{"compound": "GaN", "system": "Sc(Ga)-Fe(Ga) associate, charge +1, spin 2, about C1 symmetry, nucleus: Ga with 4 N at 1.93 to 2.00 Å, 3.18 Å from the atom with the most spin", "method": "HSE06", "remark": "the isotropic part lacks core polarization", "isotropic ⁶⁹Ga hyperfine coupling a [MHz]": 17.3, "axial ⁶⁹Ga hyperfine coupling b (A∥ = a + 2b) [MHz]": 1.50}